amorphous In-Ga-Zn oxide (In:Ga:Zn = 5:1:6), O atom (bonded to 1 In and 3 Zn; 3.45 Å from the defect) at an O vacancy (charge 0; the missing O was bonded to 2 In, 1 Ga and 1 Zn; nearest metals Ga at 1.6 Å, In at 1.8 Å, Zn at 2.3 Å, In at 2.7 Å and In at 3.5 Å) by r2SCAN (remark: such values missed their lab check; a learned potential made the glass) → ¹⁷O C_Q -1.10 MHz, asymmetry ηQ of the quadrupole coupling tensor 0.78
gaseous RhCp(CO)(py), name: carbonyl(cyclopentadienyl)(pyridine)rhodium by binary-encounter-Bethe (BEB) theory on Hartree-Fock orbitals with an ωB97M-V threshold (remark: not checked against measurements; Hartree-Fock's electronic state may differ from DFT's) → total electron impact ionisation cross-section at 50 eV 29.3 Å², total electron impact ionisation cross-section at 70 eV 31.3 Å², total electron impact ionisation cross-section at 100 eV 30.8 Å², total electron impact ionisation cross-section at 200 eV 25.0 Å², total electron impact ionisation cross-section at 500 eV 14.9 Å², total electron impact ionisation cross-section at 1000 eV 9.11 Å²
amorphous SiO₂ film surface with an areal OH density of 4.1/nm², reaction O-H* + Ru(tmm)(CO)3 → O-Ru(CO)3(tmm·H)* (Ru(tmm)(CO)3 = tricarbonyl(trimethylenemethane)ruthenium) at a full inhibitor layer of trimethoxy(propyl)silane (bound by Si(nPr)(OMe)3 + H* → SiC5H13O2* + CH4O; 2.8 per nm²), surface cell area 1.45 nm², p = 10 Pa by transition-state theory on HSE06-D3(BJ)//r2SCAN+rVV10 (remark: not checked against measurements; an upper limit; from a constrained structure, not a true saddle; one patch of a glass that a learned potential made; the final products' energy is unknown; the slab has a lower form; the true top may be higher; with estimated vibrations) → log10 of net reaction events per site per second at 150 °C, disregarding competing reactions -24.5, log10 of net reaction events per site per second at 250 °C, disregarding competing reactions -20.1, log10 of net reaction events per site per second at 350 °C, disregarding competing reactions -17.2
the gas-phase dissociative ionization e⁻ + CoOCl2 → CoCl2 + O⁺ + 2 e⁻ by B2GP-PLYP-D3(BJ)//ωB97X-D3(BJ) (remark: not checked against measurements) → Eth (thermochemical, 0 K) 14.68 eV